Crystal	Symmetry	Functional	Remark	Formation energy [eV/atom]
trigonal Sn$_3$PtS$_6$Se$_2$	P3m1, trigonal	r²SCAN+rVV10	doubtful: it includes the strain energy of another functional's geometry	-0.52
orthorhombic MgTaPt$_2$	Pmm2, orthorhombic	HSE06 hybrid DFT	doubtful: it includes the strain energy of another functional's geometry	-0.83
trigonal MgCd$_4$ZnS$_6$	P3m1, trigonal	PET-MAD-S 1.6 (machine-learned potential)	-	-0.99
Ga5N3P2	R-3m	DFT (PBEsol)	-	0.04